DFT results

With r2SCAN+rVV10, we obtain for Fr2PdCl6 (Fm-3m) a distance to the next valence band of 0.00 eV.
Calculations on AlAsSe4 (C2/c) with r2SCAN+rVV10 yield a distance to the next valence band of 0.00 eV.